DFT results

| crystal | space group | system | theory | remark | formation enthalpy [eV] |
|---|---|---|---|---|---|
| In<sub>6</sub>N<sub>5</sub>As | P31m | neutral arsenic self-interstitial, 36-atom supercell, referenced to the pure elements | HSE06 | - | 3.88 |
| PtNb<sub>7</sub> | R-3m | neutral vacant niobium site (site 2 of 3), 32-atom supercell, Pt-rich conditions | r2SCAN | - | 2.39 |
| Pb<sub>7</sub>S<sub>2</sub>Se<sub>2</sub>Te<sub>3</sub> | P-1 | neutral vacant lead site (next to 2 Se and 4 Te), 28-atom supercell, referenced to the pure elements | LDA+SOC | doubtful: it includes the strain energy of another functional's geometry | 2.05 |
| Al<sub>3</sub>InB<sub>2</sub>P<sub>6</sub> | P1 | neutral vacant boron site (site 2 of 2), 24-atom supercell, referenced to the pure elements | r2SCAN+D4 | - | 1.09 |
| ScPd5Si | P4/mmm | neutral Sc interstitial, 28-atom cell, from the pure elements | HSE06 | doubtful: it includes the strain energy of another functional's geometry | -0.64 |
| HfSn3S6Se2 | C2/m | neutral S vacancy (next to 3 Sn), 24-atom cell, from the pure elements | HSE06 | doubtful: it includes the strain energy of another functional's geometry | 1.40 |
| In<sub>5</sub>NP<sub>2</sub>As<sub>2</sub> | Cm | neutral indium self-interstitial, 30-atom supercell, referenced to the pure elements | PET-OMat-S (machine-learned potential) | - | 1.89 |
| MgSc2Hf | R-3m | neutral Sc-on-Hf antisite, 36-atom cell, from the pure elements | r2SCAN | - | 0.00 |